Calculated properties

| Formula | Space group | Functional | Result |
|---|---|---|---|
| Ag2S2O7 (silver(I) disulfate) | C2/m | r2SCAN shifted to the HSE06 gap | refractive index at long wavelengths 1.70; electronic permittivity 2.89; refractive index at 589 nm 1.72; birefringence at long wavelengths 0.010; birefringence at 589 nm 0.011; Abbe number 54 |
| Na2S (sodium monosulfide) | P63/mmc | r2SCAN shifted to the HSE06 gap | refractive index at long wavelengths 1.95; electronic permittivity 3.80; refractive index at 589 nm 2.04; birefringence at long wavelengths 0.003; birefringence at 589 nm 0.013; onset of direct absorption at 1 per μm 2.87 eV |
| Na2NHSO3 | Pccn | r2SCAN shifted to the HSE06 gap | refractive index at long wavelengths 1.54; electronic permittivity 2.36; refractive index at 589 nm 1.55; birefringence at long wavelengths 0.025; birefringence at 589 nm 0.027; Abbe number 68 |
| Cs3PrSm2Se6 | C2/m | r2SCAN+rVV10 shifted to the HSE06 gap | refractive index at long wavelengths 2.29; electronic permittivity 5.23; refractive index at 589 nm 2.45; birefringence at long wavelengths 0.089; birefringence at 589 nm 0.127; Abbe number 9.6 |
| Ge1 Li5 P3 | P21/c | r2SCAN shifted to the HSE06 gap | refractive index at long wavelengths 2.86; electronic permittivity 8.20; refractive index at 589 nm 3.39; birefringence at long wavelengths 0.043; birefringence at 589 nm 0.130; onset of direct absorption at 1 per μm 2.03 eV |
| Dy1 N2 Y1 | P4/mmm | r2SCAN shifted to the HSE06 gap | refractive index at long wavelengths 3.00; electronic permittivity 8.98; refractive index at 589 nm 2.96; birefringence at long wavelengths 0.005; birefringence at 589 nm 0.003; onset of direct absorption at 1 per μm 1.30 eV |
| Al1 Ba1 Bi2 Li1 | I-4m2 | r2SCAN+rVV10 shifted to the HSE06 gap | refractive index at long wavelengths 4.15; electronic permittivity 17.2; refractive index at 589 nm 4.02; birefringence at long wavelengths 0.651; birefringence at 589 nm 0.135; onset of direct absorption at 1 per μm 0.39 eV |
| Ag1 Br1 F5 | P-1 | r2SCAN+rVV10 shifted to the HSE06 gap | refractive index at long wavelengths 2.07; electronic permittivity 4.29; refractive index at 589 nm 2.50; birefringence at long wavelengths 0.848; birefringence at 589 nm 1.651; onset of direct absorption at 1 per μm 2.54 eV |
| Se4 Si1 Tl2 Zn1 | I-42m | r2SCAN+rVV10 shifted to the HSE06 gap | refractive index at long wavelengths 2.89; electronic permittivity 8.35; refractive index at 589 nm 3.40; birefringence at long wavelengths 0.149; birefringence at 589 nm 0.112; onset of direct absorption at 1 per μm 1.89 eV |
| Sc2Se3 | C2/m | r2SCAN shifted to the HSE06 gap | refractive index at long wavelengths 2.83; electronic permittivity 8.00; refractive index at 589 nm 3.30; birefringence at long wavelengths 0.050; birefringence at 589 nm 0.093; onset of direct absorption at 1 per μm 2.37 eV |
| Br3 P1 Sr3 | I4132 | r2SCAN+rVV10 shifted to the HSE06 gap | refractive index at long wavelengths 2.00; electronic permittivity 4.00; refractive index at 589 nm 2.12; onset of direct absorption at 1 per μm 2.82 eV; computed onset above band gap 0.11 eV; onset of direct absorption at 10 per μm 3.22 eV |
| Ba1 Te4 Tm2 | Pnma | r2SCAN+rVV10 shifted to the HSE06 gap | refractive index at long wavelengths 2.75; electronic permittivity 7.56; refractive index at 589 nm 3.14; birefringence at long wavelengths 0.060; birefringence at 589 nm 0.142; onset of direct absorption at 1 per μm 2.17 eV |